CuRuO4 in P21/c, #14 by DFT (r2SCAN) => formation energy from the elements -0.85 eV/atom